Calculated properties

[PET-OMat-S (machine-learned potential)] triclinic Ga3Sr3N5 (P-1), neutral strontium vacancy (V_Sr) (site 3 of 3), relative to the pure elements, supercell of 44 atoms: E_f = 4.18 eV
[MACE-MPA-0 (machine-learned potential)] rhombohedral Ge6C (R3m), neutral interstitial carbon (C_i), 42-atom cell, C-rich growth conditions: E_f = 0.75 eV
[r2SCAN+SOC] orthorhombic ZnIrLa (Pnma), neutral lanthanum-on-iridium antisite (La_Ir), relative to the pure elements, supercell of 24 atoms (remark: doubtful: it includes the strain energy of another functional's geometry): E_f = 2.99 eV
[DFT-PBEsol] tetragonal PtMg2BaSi (I4mm), neutral magnesium vacancy (V_Mg), relative to the pure elements, supercell of 25 atoms: E_f = 2.03 eV
[BEEF-vdW] orthorhombic WV6Ge (Amm2), neutral germanium-on-vanadium antisite (Ge_V) (site 1 of 4), relative to the pure elements, supercell of 32 atoms (remark: doubtful: it includes the strain energy of another functional's geometry): E_f = -0.79 eV
[DFT-HSE06] HfTi3Ni3Si5 (Pm), neutral Si-on-Ti antisite (next to 3 Ni, 7 Si and 2 Ti), 24-atom cell, from the pure elements (remark: doubtful: it includes the strain energy of another functional's geometry): E_f = -0.24 eV
[DFT-r2SCAN] MgNbRuIr (F-43m), neutral Mg-on-Nb antisite, 32-atom cell, from the pure elements (remark: doubtful): E_f = 1.27 eV
[DFT-HSE06] triclinic Hg6SSe2Te3 (P1), neutral tellurium vacancy (V_Te) (site 1 of 3), relative to the pure elements, supercell of 36 atoms (remark: doubtful: it includes the strain energy of another functional's geometry): E_f = 1.46 eV
[DFT-r2SCAN] V7Ir (I4/mmm), neutral Ir-on-V antisite (site 1 of 3), 32-atom cell, V-rich: E_f = 1.21 eV
[DFT-r2SCAN] K2PdNiH6 (P-3m1), neutral Ni interstitial, 30-atom cell, from the pure elements: E_f = 1.24 eV
[DFT (LDA)] triclinic VTi2Ta3C6 (P-1), neutral nitrogen interstitial defect (N_i), relative to the pure elements, supercell of 24 atoms (remark: doubtful: it includes the strain energy of another functional's geometry): E_f = 2.79 eV
[r2SCAN-L] tetragonal Al3Cu2Ir (P4/mmm), neutral aluminum-on-iridium antisite (Al_Ir), relative to the pure elements, supercell of 24 atoms (remark: doubtful: it includes the strain energy of another functional's geometry): E_f = 2.44 eV
[PET-OMAD-S (machine-learned potential)] tetragonal PtIrBa2Ge (P4/nmm), neutral iridium vacancy (V_Ir), relative to the pure elements, supercell of 30 atoms: E_f = 1.15 eV
[DFT-PBEsol] tetragonal HfMnAs2O8 (I-4m2), neutral arsenic vacancy (V_As) (site 2 of 2), relative to the pure elements, supercell of 36 atoms (remark: not the ground state): E_f = 5.94 eV
[DFT-r2SCAN] orthorhombic ordered Hf0.5Ti3.5CN (Pmm2), neutral carbon vacancy (V_C) (site 1 of 2), relative to the pure elements, supercell of 36 atoms: E_f = 2.90 eV
[PET-OMat-S (machine-learned potential)] orthorhombic AlGa4In2Sb7 (Imm2), neutral hydrogen interstitial defect (H_i), relative to the pure elements, supercell of 28 atoms: E_f = 0.97 eV
[DFT-HSE06] rhombohedral Co2Fe (R3m), neutral cobalt-on-iron antisite (Co_Fe) (6-fold site), 24-atom cell, Fe-rich growth conditions (remark: doubtful: it includes the strain energy of another functional's geometry): E_f = -0.11 eV
[DFT-HSE06] NaLi2AcP2 (P-3m1), neutral Li-on-Na antisite, 54-atom cell, from the pure elements (remark: doubtful: it includes the strain energy of another functional's geometry): E_f = -0.35 eV
[DFT-PBEsol] monoclinic NiMnNa2O4 (P2/m), neutral manganese vacancy (V_Mn), relative to the pure elements, supercell of 32 atoms: E_f = 4.02 eV
[DFT-HSE06] tetragonal PtNb2Si2 (P4/mbm), neutral silicon-on-platinum antisite (Si_Pt), relative to the pure elements, supercell of 30 atoms (remark: doubtful: it includes the strain energy of another functional's geometry): E_f = 2.54 eV
[DFT-r2SCAN] tetragonal Co4Ca2Ge3P (P4mm), neutral germanium-on-phosphorus antisite (Ge_P), relative to the pure elements, supercell of 40 atoms: E_f = 1.25 eV
[MACE-MPA-0 (machine-learned potential)] rhombohedral ordered MoSe1.5Te0.5 (R3m), neutral selenium vacancy (V_Se) (site 3 of 3), relative to the pure elements, supercell of 24 atoms (remark: doubtful: it includes the strain energy of another functional's geometry): E_f = 2.64 eV
[DFT-PBEsol] TlMnAlF6 (P312), neutral O interstitial, 27-atom cell, from the pure elements: E_f = 0.13 eV
[DFT-r2SCAN] Ta3CSe3, neutral tantalum vacancy (V_Ta) in a sheet, relative to the pure elements, supercell of 28 atoms: E_f = 3.65 eV
[DFT-r2SCAN] monoclinic RuK2O2F4 (C2/m), neutral potassium vacancy (V_K), relative to the pure elements, supercell of 36 atoms: E_f = 5.45 eV
[OFR2] MgAl10O16 (R3m), neutral O vacancy (site 4 of 8), 27-atom cell, from the pure elements: E_f = 6.64 eV
[DFT-r2SCAN] monoclinic Ge7S2Se3Te2 (Cm), neutral sulfur vacancy (V_S) (site 2 of 2), relative to the pure elements, supercell of 42 atoms: E_f = 1.77 eV
[MACE-MPA-0 (machine-learned potential)] orthorhombic W3TaS2Se6 (Pmm2), neutral tungsten vacancy (V_W) (site 2 of 3), relative to the pure elements, supercell of 24 atoms (remark: doubtful: it includes the strain energy of another functional's geometry): E_f = 3.83 eV
[DFT-PBEsol] tetragonal Bi4Ag3YBa2 (P-4m2), neutral silver vacancy (V_Ag) (5-fold site), relative to the pure elements, supercell of 30 atoms: E_f = -0.21 eV
[DFT-HSE06] monoclinic Y6PSe3S2 (C2/m), neutral nitrogen interstitial defect (N_i), relative to the pure elements, supercell of 36 atoms (remark: doubtful: it includes the strain energy of another functional's geometry): E_f = -0.22 eV
[DFT-PBEsol] CoAl4 (I4/mmm), neutral Al-on-Co antisite, 25-atom cell, Co-rich: E_f = 1.78 eV
[DFT-PBEsol] tetragonal In4Y3Sr (P4/mmm), neutral yttrium-on-indium antisite (Y_In), relative to the pure elements, supercell of 32 atoms (remark: doubtful): E_f = 1.34 eV